The etch step (*Ge)(*GeF)(*Si)SiF + H(g) → (*Ge)(*GeF)SiHF + *Si• (H• breaking the Si-Si back bond) on (100) surface of Si$_{0.5}$Ge$_{0.5}$ in the 2×1 reconstruction with one F at each end of every dimer (at a site with one Si that starts bonded to F at 1.59, Si at 2.35, Ge at 2.39 and Ge at 2.47 Å, whose 2.35 Å bond breaks, 1.22 nm² cell) was studied in r²SCAN+rVV10 (remark: not checked against measurements; one random arrangement of the alloy), where its ΔE (separated reactants → product) equals -1.16 eV and its E(product) − E(separated reactants) at the best site found equals -1.22 eV. Interstitial Mn in HfSiO4 (space group I41/amd) was studied in r2SCAN meta-GGA (remark: a lower state may be missing), where its unpaired electron number in the q = -2 state equals 1, its unpaired electron number in the q = -3 state equals 0.0, its on-site magnetic moment of Mn in the +4 charge state, integrated over the PAW sphere equals 2.73 μB, its on-site magnetic moment of Mn in the +3 charge state, integrated over the PAW sphere equals 3.60 μB, its on-site magnetic moment of Mn in the +2 charge state, integrated over the PAW sphere equals 4.36 μB and its on-site magnetic moment of Mn in the +1 charge state, integrated over the PAW sphere equals 3.76 μB. the pre-reaction complex of the gas-phase ligand exchange Sc(C$_2$H$_5$)$_2$Cl + Zn(C$_2$H$_5$)$_2$ → Sc(C$_2$H$_5$)$_3$ + Zn(C$_2$H$_5$)Cl (singlet spin state) was studied in ωB97M-V//ωB97X-D3(BJ) (remark: not checked against measurements), where its H(298 K) − ΣH(free reactants, 298 K) equals -103.7 kJ/mol. Within r2SCAN meta-GGA, an O atom (bonded to 2 Ga and 2 Zn; 3.57 Å from the defect) at an O vacancy (charge 0; the missing O was bonded to 2 Ga and 2 Zn; nearest metals Zn at 2.1 Å, Ga at 2.2 Å, Ga at 2.2 Å, Zn at 2.3 Å and Ga at 3.5 Å) in a-Ga-Zn-O (cation ratio Ga:Zn = 2:1) (remark: such values missed their lab check; a learned potential made the glass) is found to have a C_Q(¹⁷O) of -3.03 MHz and an EFG tensor asymmetry of 0.39.